| Formula | System | Theory | Remark | Force pulling the departing fragment back (at 31.23 fs) [eV/Å] | Force pulling the departing fragment back (at 62.4 fs) [eV/Å] | Force pulling the departing fragment back (at 101.36 fs) [eV/Å] | Force pulling the departing fragment back (at 140.32 fs) [eV/Å] | Force pulling the departing fragment back (at 179.27 fs) [eV/Å] | Force pulling the departing fragment back (at 222.13 fs) [eV/Å] |
|---|---|---|---|---|---|---|---|---|---|
| (111) surface of aluminum, initially bare, with 14.5 chlorine atoms added per square nanometer | recoil ejection of Al2Cl6 from the surface, kick along the outward normal to the group Al2Cl6 as a whole, which has 1 Al-Cl bond to the surface and whose Al lies 1.21 Å below the highest atom, 0.83 nm² cell at 0 K, one trajectory after a recoil of 4.544 eV, the departing fragment being the kicked atoms with any ligands that hung on them, less any that have broken away | r²SCAN molecular dynamics | the fragment may still share charge with the slab where its flight was stopped | 1.82 | 2.01 | 0.07 | 1.03 | -0.21 | 0.74 |